First-principles data

Formula  Symmetry  System  Theory  Remark  Result
TaWTi6C8  P2/m, no. 10  -  DFT (PBEsol)  -  near-Fermi-level density of states (DOS, window half-width ≈ 0.4 eV) 0.264 states/eV per atom
WHf2SiO8  Pm, no. 6  at 4.5 GPa  vdW-DF-C09  -  near-Fermi-level density of states (DOS, window half-width ≈ 0.4 eV) 0.228 states/eV per atom
HfTi3AlN3  P-6m2, no. 187  -  DFT (PBEsol)  -  near-Fermi-level density of states (DOS, window half-width ≈ 0.4 eV) 0.283 states/eV per atom
Hg2Sb2Te5  P3m1, no. 156  P3m1 order with 29% unlike pairs  DFT (PBEsol)  -  near-Fermi-level density of states (DOS, window half-width ≈ 0.4 eV) 0.426 states/eV per atom; E − E(P-3m1 order, 29% unlike pairs) 27.50 meV atom⁻¹
AlB3As4  Imm2  -  r2SCAN+D3(BJ)  doubtful: the average over energy may be far from the value at the Fermi level itself, and can even change the other way  near-Fermi-level density of states (DOS, window half-width ≈ 0.4 eV) 0.138 states/eV per atom
CrMn2GaN  P4/mmm, no. 123  P4/mmm order with 67% unlike pairs  DFT-LDA  -  near-Fermi-level density of states (DOS, window half-width ≈ 0.4 eV) 1.004 states/eV per atom; spin polarization near EF 9.00 %; highest spin moment of any atom 0.802 Bohr magnetons; ΔE relative to the Pmm2 configuration 4.289 meV atom⁻¹
GeGa3SbSe7  P3m1, no. 156  -  r2SCAN meta-GGA  -  near-Fermi-level density of states (DOS, window half-width ≈ 0.4 eV) 0.152 states/eV per atom
HfGe2NbO8  C222, no. 21  +1.2% uniaxial strain along [010]  DFT (PBE)  -  near-Fermi-level density of states (DOS, window half-width ≈ 0.4 eV) 0.235 states/eV per atom; total energy per atom referenced to zero strain 0.457 meV atom⁻¹; uniaxial stress (tension positive) 1.196 GPa
Ti3WCo8  R3m, no. 160  -  DFT (PBEsol)  -  near-Fermi-level density of states (DOS, window half-width ≈ 0.4 eV) 1.468 states/eV per atom; highest spin moment of any atom 0.001 Bohr magnetons; spin polarization near EF -1.01 %
WMn3Co4P4  Pm, no. 6  +2.25% biaxial strain in the (100) plane  DFT (PBEsol)  -  near-Fermi-level density of states (DOS, window half-width ≈ 0.4 eV) 0.635 states/eV per atom; spin polarization near EF -12.81 %; highest spin moment of any atom 2.849 Bohr magnetons
CaMgCo2Al8  Cmmm, no. 65  +1% biaxial strain in the (001) plane  DFT (PBE)  -  near-Fermi-level density of states (DOS, window half-width ≈ 0.4 eV) 0.293 states/eV per atom; total energy per atom referenced to zero strain 1.276 meV atom⁻¹; mean in-plane stress σ∥ (positive = tensile) 1.269 GPa
Ti2GeSi3  P2/c, no. 13  +1% biaxial strain in the (001) plane  DFT (PBEsol)  -  near-Fermi-level density of states (DOS, window half-width ≈ 0.4 eV) 0.355 states/eV per atom; total energy per atom referenced to zero strain 2.856 meV atom⁻¹; mean in-plane stress σ∥ (positive = tensile) 3.184 GPa
MnP-type palladium monogermanide  -  -  DFT (PBEsol)  -  near-Fermi-level density of states (DOS, window half-width ≈ 0.4 eV) 0.287 states/eV per atom
Cr5FeSe3Te3  P3m1, no. 156  -1% biaxial strain in the (0001) plane  DFT (PBE)  -  near-Fermi-level density of states (DOS, window half-width ≈ 0.4 eV) 0.698 states/eV per atom; spin polarization near EF 20.71 %; highest spin moment of any atom 3.590 Bohr magnetons
Hf2RuNi  Immm, no. 71  -  DFT-LDA  -  near-Fermi-level density of states (DOS, window half-width ≈ 0.4 eV) 0.772 states/eV per atom
LiFeNbO4  Imma, no. 74  -  r2SCAN meta-GGA  -  near-Fermi-level density of states (DOS, window half-width ≈ 0.4 eV) 0.234 states/eV per atom; spin polarization near EF -86.54 %; highest spin moment of any atom 3.739 Bohr magnetons